{"compound": "CaAgGa3", "space_group": "I4mm", "method": "SCAN+rVV10", "cell volume per atom [Å3/atom]": 19.5}
{"compound": "Ca2Lu2O5", "space_group": "P4/mmm", "method": "SOGGA", "enthalpy of formation [eV per atom]": -2.95}
{"compound": "Fe6BSi2", "space_group": "P-62m", "method": "SOGGA", "D(E) averaged from about 0.2 eV below to about 0.2 eV above EF [states/eV per atom]": 0.615, "spin polarisation of the electronic states near the Fermi level [%]": -37.34, "maximum atom-resolved spin moment [μB]": 2.144}
{"compound": "Mg2NY6", "space_group": "Fm-3m", "method": "r2SCAN", "incompressibility [GPa]": 53}
{"compound": "LiPd2Sc", "space_group": "Fm-3m", "method": "PET-MAD-S 1.6 (machine-learned potential)", "cell volume per atom [Å3/atom]": 15.8}
{"compound": "Pt3Zr", "space_group": "I4/mmm", "system": "on the lattice of ZrAl3", "method": "MS2", "D(E) averaged from about 0.2 eV below to about 0.2 eV above EF [states/eV per atom]": 0.480, "⟨vF⟩ [10⁵ m/s]": 4.596}
{"compound": "HKSe", "space_group": "P21/m", "method": "PET-MAD-S 1.6 (machine-learned potential)", "remark": "doubtful: it relaxed to a cell whose proportions differ from the given one's by over 8%", "incompressibility [GPa]": 14}
{"compound": "BiGd2O2", "space_group": "I4/mmm", "system": "+3% shear strain between [100] and [001]", "method": "BEEF-vdW", "total magnetic moment per atom [Bohr magnetons per atom]": 2.79}
{"compound": "Fe2CrCSn", "space_group": "P4/mmm", "system": "+2% biaxial strain in the (001) plane, other dimensions held", "method": "MGGAC", "calculated VBM–CBM gap [eV]": 0.00}
{"compound": "fcc Ar", "space_group": "Fm-3m", "method": "rVV10", "calculated lowest direct band-gap energy E_dir [eV]": 8.354, "experiment": "band gap = 14.16 eV (solid, 4.2 K, exciton absorption series limit)"}
{"compound": "ε-Ag3Sn", "space_group": "Pmmn", "system": "+2% biaxial strain in the (100) plane", "method": "r2SCAN", "longest Sn–neighbour distance in the first coordination sphere [Å]": 3.084, "out-of-plane strain normal to (100) [%]": -2.152}
{"compound": "O4UY", "space_group": "P4/mmm", "system": "+1.6% biaxial strain in the (001) plane", "method": "PBEsol+U+SOC", "remark": "doubtful", "D(E) averaged from about 0.2 eV below to about 0.2 eV above EF [states/eV per atom]": 0.197}